Computed values

[r2SCAN] Ti2V2O7 [C2/m, No. 12], Fe_Ti defect, substitution level 1/6: computed gap between filled and empty levels = 0.000 eV